DFT results

With r²SCAN ΔSCF, we obtain for an O atom (of a hydroxyl; neighbours Zn at 1.93 Å (which has 4 O), Ga at 1.96 Å (5 O); H at 0.981 Å; 0.98 Å from the defect) at interstitial H (charge -1; as a hydroxyl; nearest metals Ga at 2.4 Å, Zn at 2.5 Å, Zn at 2.5 Å, Zn at 2.9 Å and Ga at 3.1 Å) in amorphous InGaZnO4 of low density (5.53 g/cm³) (remark: a learned potential made the glass; it may ionize in a larger cell; metals trap two of the electrons, and in HSE06 such forms are almost never as stable as charge +1; includes a lasting rearrangement of the glass; without the cell's charged background, about 0.2 eV higher per unit of positive charge) an O 1s core-level binding energy shift relative to the O average in the defect-free film of 0.81 eV.